Compound, Case, Method, Remark, Activation energy from the adsorbed reactant [eV]
reaction Mo(CH2CHCH2)Cp(CO)2* → Mo(CH2CHCH)Cp(CO)2* + H* on Mo(110) precovered with 1.1 (Cp) per nm², cell cross-section 1.75 nm^2, rev-vdW-DF2, this method missed its lab check on clean surfaces' barriers; it may split as it lands, 0.59
reaction Ru(tmm)(CO)3* → Ru(CH2C(CH)CH2)(CO)3* + H* on Ru(0001) precovered with 10.1 H per nm², "1.59 nm² cell, tmm: trimethylenemethane", RPBE//rev-vdW-DF2, an adsorbed state may be short-lived; the search may have missed a lower arrangement of the layer, 0.24
decomposition of adsorbed RhCl(CO) to adsorbed RhCl and adsorbed CO on the Rh(111) surface, -, rev-vdW-DF2, this method missed its lab check; an earlier saddle may be higher, 0.49